CuRh [I4_1/amd] by PBEsol (remark: without LO-TO splitting) -> top zone-centre optical mode 256 cm⁻¹
AlPd2Ba [Pmmn] by PET-MAD-S 1.6 (machine-learned potential) (remark: without LO-TO splitting) -> top zone-centre optical mode 288 cm⁻¹
InB2P2As [P3m1] by PET-OMAD-S (machine-learned potential) (remark: without LO-TO splitting) -> top zone-centre optical mode 713 cm⁻¹
Al3Pt4Sc [R-3m] by MACE-MPA-0 (machine-learned potential) (remark: without LO-TO splitting) -> top zone-centre optical mode 372 cm⁻¹
Ga5N2PAs2 [R3m] by PET-OMat-S (machine-learned potential) (remark: without LO-TO splitting) -> top zone-centre optical mode 579 cm⁻¹
Mo2NbTa [P4/mmm] by PET-MAD-S 1.6 (machine-learned potential) (remark: without LO-TO splitting) -> top zone-centre optical mode 231 cm⁻¹
CuYSrS3 [P2_1/m] by SevenNet-l3i5 (machine-learned potential) (remark: without LO-TO splitting) -> top zone-centre optical mode 293 cm⁻¹
In2PSb [I-42d] by PET-OMat-S (machine-learned potential) (remark: without LO-TO splitting) -> top zone-centre optical mode 289 cm⁻¹
GaMn4C2As [P-6m2] by PBEsol (remark: without LO-TO splitting) -> top zone-centre optical mode 635 cm⁻¹
Nb2Ta [I4/mmm] by PBEsol (remark: without LO-TO splitting) -> top zone-centre optical mode 195 cm⁻¹
Cu2Ni5Ti [I4/mmm] by MACE-MPA-0 (machine-learned potential) (remark: without LO-TO splitting) -> top zone-centre optical mode 269 cm⁻¹
AgCu9 [P4/m] by EAM (force field) (remark: without LO-TO splitting) -> top zone-centre optical mode 250 cm⁻¹
Ti3GeC [Cmcm] by SevenNet-l3i5 (machine-learned potential) (remark: without LO-TO splitting) -> top zone-centre optical mode 561 cm⁻¹
RuTaSi [P2_1/m] by PBEsol (remark: without LO-TO splitting) -> top zone-centre optical mode 431 cm⁻¹
Cu3Ni8 [C2/m] by MACE-MPA-0 (machine-learned potential) (remark: without LO-TO splitting) -> top zone-centre optical mode 256 cm⁻¹
BPSe4 [I-4] by PBEsol (remark: without LO-TO splitting) -> top zone-centre optical mode 606 cm⁻¹
Mo5V6Ti [Cmmm] by PET-OMat-S (machine-learned potential) (remark: without LO-TO splitting) -> top zone-centre optical mode 286 cm⁻¹
KRb4I5 [I4/mmm] by PBEsol (remark: without LO-TO splitting) -> top zone-centre optical mode 107 cm⁻¹
PtGaSi [P4/nmm] by PBEsol (remark: without LO-TO splitting) -> top zone-centre optical mode 317 cm⁻¹
CoRuMnSi [F-43m] by MACE-MPA-0 (machine-learned potential) (remark: without LO-TO splitting) -> top zone-centre optical mode 302 cm⁻¹
Cu3Pt3Ti2 [R32] by PET-OMat-S (machine-learned potential) (remark: without LO-TO splitting) -> top zone-centre optical mode 290 cm⁻¹
Hf2MgC [R3m] by PET-MAD-S 1.6 (machine-learned potential) (remark: without LO-TO splitting) -> top zone-centre optical mode 573 cm⁻¹
GaAl2N2P [P3m1] by PET-OMAD-S (machine-learned potential) (remark: without LO-TO splitting) -> top zone-centre optical mode 705 cm⁻¹
Al4Ta2Zr [I4/mmm] by PET-OMat-S (machine-learned potential) (remark: without LO-TO splitting) -> top zone-centre optical mode 411 cm⁻¹
Sr3In2As4 [C2/m] by SevenNet-l3i5 (machine-learned potential) (remark: without LO-TO splitting) -> top zone-centre optical mode 189 cm⁻¹
Ni4Pd4Pt [I4/mmm] by PET-OMat-S (machine-learned potential) (remark: without LO-TO splitting) -> top zone-centre optical mode 217 cm⁻¹
LiNaO2 [P6_3/mmc] by PBEsol (remark: without LO-TO splitting) -> top zone-centre optical mode 876 cm⁻¹
MnPdSrGe2 [I-4m2] by PET-OMat-S (machine-learned potential) (remark: without LO-TO splitting) -> top zone-centre optical mode 241 cm⁻¹
TiWC2 [P31m] by MACE-MPA-0 (machine-learned potential) (remark: without LO-TO splitting) -> top zone-centre optical mode 717 cm⁻¹
Cu2Ag3 [I4/mmm] by MEAM (force field) (remark: without LO-TO splitting) -> top zone-centre optical mode 207 cm⁻¹
AlCuTi [P-6m2] by PET-OMat-S (machine-learned potential) (remark: without LO-TO splitting) -> top zone-centre optical mode 350 cm⁻¹
CaRh2GaSi [P4/nmm] by MACE-MPA-0 (machine-learned potential) (remark: without LO-TO splitting) -> top zone-centre optical mode 361 cm⁻¹